Calculated properties

reaction Ru(PhEt)(chd)* → Ru(chd)* + PhEt* on Ru(10-15) precovered with 1.2 PhEt per nm², 1.69 nm² cell, PhEt: ethylbenzene, chd: 1,3-cyclohexadiene / optB88-vdW//rev-vdW-DF2 (remark: the same calculation in rev-vdW-DF2 missed its lab check on clean surfaces' barriers; an adsorbate's ring lies on the surface, and has nearly left its metal; the saddle has no imaginary mode on a rigid slab) / forward activation barrier from the adsorbed reactant: 0.44 eV
Rh(hfac)(CO)$_{2}$(ads) → Rh(hfac)(CO)(ads) + CO(ads) on Rh(111) bearing 7.6 H atoms per square nanometre, 1.57 nm² cell, hfac: hexafluoroacetylacetonate / r²SCAN+rVV10//rev-vdW-DF2 (remark: the same calculation in rev-vdW-DF2 missed its lab check on clean surfaces' barriers; the barrier may be too high, as the path starts above the reactants' lowest state; the slab's lower magnetic state isn't used) / forward activation barrier from the adsorbed reactant: 0.29 eV / E$_{a}$,app (from the gas-phase reactant): -3.61 eV / transition-state energy relative to that on the clean surface, both referenced to the gas phase: 0.21 eV
decomposition of CH$_{3}$C(CH$_{2}$)CH$_{3}$* into CH$_{3}$C(CH)CH$_{3}$* and H* over the Mo/Si-terminated (110) facet of MoSi$_{2}$ in its tetragonal phase / optB88-vdW//rev-vdW-DF2 (remark: the same calculation in rev-vdW-DF2 missed its lab check) / forward activation barrier from the adsorbed reactant: 0.59 eV / E$_{a}$,app (from the gas-phase reactant): -0.49 eV
CO$_{2}$* → CO* + O* on Ir(211) precovered with 9.1 O/nm², lateral cell area: 1.09 nm² / optB88-vdW//rev-vdW-DF2 (remark: the same calculation in rev-vdW-DF2 missed its lab check on clean surfaces' barriers; the layer has a lower arrangement that the search missed; the layer rearranges into a higher form than its reference, and a lower one may exist; the search may have missed a lower arrangement of the layer) / forward activation barrier from the adsorbed reactant: 1.30 eV / E$_{a}$,app (from the gas-phase reactant): 1.00 eV
reaction AlH(CH3)2* → AlH(CH3)* + CH3* on Al-terminated RuAl(100) precovered with 2.5 Me-amd per nm², 1.61 nm² cell, Me-amd: N,N'-dimethylacetamidinate / RPBE//rev-vdW-DF2 / forward activation barrier from the adsorbed reactant: 0.91 eV / transition-state energy relative to the separately adsorbed products: 0.84 eV / E$_{a}$,app (from the gas-phase reactant): 0.73 eV
reaction COH* → OH* + C* on Al-terminated D023-ZrAl3(110) / r²SCAN+rVV10//rev-vdW-DF2 (remark: the same calculation in rev-vdW-DF2 missed its lab check; the top lies below the separated reactants or products) / forward activation barrier from the adsorbed reactant: -0.10 eV
reaction Cu(acac)2* → Cu(CH$_{3}$C(O)CHC(CH$_{2}$)O)(acac)* + H* on Al-terminated θ-CuAl$_{2}$(001) precovered with 2.7 C$_{2}$H$_{5}$ per nm², 1.83 nm² cell, acac: acetylacetonate / r²SCAN+rVV10//rev-vdW-DF2 (remark: the same calculation in rev-vdW-DF2 missed its lab check on clean surfaces' barriers; the surface itself rearranges; it may split as it lands) / forward activation barrier from the adsorbed reactant: 0.94 eV
*Co(CO)$_{4}$ decomposition to *Co(CO)$_{3}$ + *CO over the Si-terminated (111) facet of CoSi$_{2}$ already covered by 8.1 H adatoms per nm², lateral cell area: 1.12 nm² / rev-vdW-DF2 (remark: this method missed its lab check on clean surfaces' barriers; the layer has a lower arrangement that the search missed) / forward activation barrier from the adsorbed reactant: 0.54 eV / E$_{a}$,app (from the gas-phase reactant): -1.37 eV
reaction Ni(Me-amd)2* → Ni(CH3NC(CH3)NCH2)(Me-amd)* + H* on Ni/Si-terminated NiSi(010) (axes b < a < c), Me-amd: N,N'-dimethylacetamidinate / optB88-vdW//rev-vdW-DF2 (remark: the same calculation in rev-vdW-DF2 missed its lab check; the surface itself rearranges; the barrier may be too low, as DFT didn't follow the whole path) / forward activation barrier from the adsorbed reactant: 0.99 eV / E$_{a}$,app (from the gas-phase reactant): -3.87 eV
the reaction MoCp(CO)2(NO)* → MoCp(CO)(NO)* + CO* on Mo(321) precovered with 10.8 O per nm², 1.67 nm² cell / r²SCAN+rVV10//rev-vdW-DF2 (remark: the same calculation in rev-vdW-DF2 missed its lab check on clean surfaces' barriers) / forward activation barrier from the adsorbed reactant: 0.92 eV / E$_{a}$,app (from the gas-phase reactant): -2.72 eV / transition-state energy relative to that on the clean surface, both referenced to the gas phase: 3.78 eV
elementary step SiH$_{3}$F* → SiH$_{2}$F* + H* on the Si-terminated ZrSi$_{2}$(021) surface, axes c < a < b / optB88-vdW//rev-vdW-DF2 (remark: the same calculation in rev-vdW-DF2 missed its lab check; the barrier may be too low, as DFT didn't follow the whole path) / forward activation barrier from the adsorbed reactant: 0.31 eV / E$_{a}$,app (from the gas-phase reactant): -0.18 eV
the reaction AlH3* → AlH2* + H* on Al-terminated NiAl(100) / rev-vdW-DF2 (remark: this method missed its lab check) / forward activation barrier from the adsorbed reactant: 0.40 eV / E$_{a}$,app (from the gas-phase reactant): -2.48 eV